Computed values

[DFT-r2SCAN] a-InGaZnO4, Zn atom (bonded to 5 O at 1.97 to 2.20 Å) (the lower in coupling of 2 such), non-defective cell, melt-quench realization 7 (remark: such values missed their lab check; a learned potential made the glass): ⁶⁷Zn NQCC (C_Q) = 11.3 MHz, quadrupole asymmetry parameter η = 0.71